- Re on Mo's site beside O on Te's site in free-standing monolayer 2H-MoTe2: HSE (remark: a hybrid suits the metal reservoir poorly; not checked against measurements) formation energy when neutral (from hcp Re, O2 gas, bcc Mo and solid Te) 0.00 eV
- substitutional As on the Mo site in freestanding 2H-MoS2 monolayer: rev-vdW-DF2 (remark: not checked against measurements) formation energy when neutral (from solid As and bcc Mo) 5.53 eV
- substitutional Cl at the Se site in a freestanding 2H-WSe2 monolayer under a compressive biaxial strain of 2%: r2SCAN+rVV10 (remark: a lower bound, as the guest's own compounds aren't counted; not checked against measurements) formation energy when neutral (W-rich, with Cl from Cl2 gas) 0.25 eV, formation energy when neutral (Se-rich, with Cl from Cl2 gas) 1.04 eV
- Ta on S's site in free-standing monolayer 2H-WS2: HSE (remark: a lower bound, as the guest's own compounds aren't counted; not checked against measurements) formation energy when neutral (W-rich, with Ta from bcc Ta) 3.94 eV, formation energy when neutral (S-rich, with Ta from bcc Ta) 5.32 eV
- Y_Mo–V_Se complex in free-standing monolayer 2H-MoSe2: r2SCAN+rVV10 (remark: a lower bound, as the guest's own compounds aren't counted; not checked against measurements) formation energy when neutral (Mo-rich, with Y from hcp Y) 1.21 eV, formation energy when neutral (Se-rich, with Y from hcp Y) 0.18 eV